the (10-13) Er2RhAs2 surface in #194 was studied in r²SCAN+rVV10, where its vacuum work function equals 4.0 eV.

Within G₀W₀@r²SCAN (with r²SCAN's spin-orbit coupling added), Rb3AlO3 in #2 is found to have a minimum vertical band gap from one-shot GW with spin-orbit coupling of 4.82 eV and a theoretical offset of the smallest direct gap above the band gap in G0W0 with SOC of 0.06 eV.

Within r²SCAN, the (001) VMo2Si6 surface in #21 is found to have a surface energy per unit area of 2.2 J m-2.

hexagonal yttrium fluorosulfide was studied in HSE06, where its theoretical electronic band gap equals 3.6 eV.

Within derived from the study of a defect (r²SCAN, against HSE06's band edges), and from the study of self-trapping (r²SCAN, with the carrier's self-interaction removed), BeGa2O4 in R-3 is found to have a ΔE for replacing h⁺ with H⁺ of -1.38 eV.

Within r²SCAN, cubic perovskite rubidium magnesium fluoride in #221 is found to have a density of 4.14 g cm⁻³, an E_hull (compound itself excluded from the hull) of -16 meV atom⁻¹ and an atomization energy per atom of 4.56 eV per atom.

Tl2YSb4O12Cl in #148 was studied in r²SCAN+rVV10, where its ΔEf equals -1.8 eV per atom.

Within r²SCAN, LaNi4Ru in #189 is found to have a net magnetization of 0.2 μB/atom.